First-principles data

A (10-10)-oriented slab of ZnS (about 10 Å thick, with Te for the outermost S) was studied in GGA-PBE, where its calculated energy gap equals 0.84 eV.
Within GGA-PBEsol, a neutral Y vacancy in L12 YPt3 (Pm-3m) (32-atom cell) is found to have a mean outward NN displacement Δr around the defect of -0.087 Å and a maximum atomic displacement in the host lattice of 0.087 Å.
Si substituting for Ga in Ag3Ga (Pm-3m) (1 in 8) was studied in r²SCAN, where its lattice parameter a equals 4.077 Å, its doped-site bond distance d_avg, averaged over the 12 nearest neighbours equals 2.871 Å and its relative change in volume per atom equals -0.206 %.
Within GGA-PBEsol, the (110) surface of HfTa2C3 (I4/mmm) (6.7 Å film) is found to have a surface energy σ of 1.76 J m⁻².